- Pb₃Se₆Sn₂ (space group C2): PET-MAD-S 1.6 (machine-learned potential) bulk modulus B 28 GPa
- SrSnHgO2Br2 (space group Cm): GGA-PBEsol bulk modulus B 39 GPa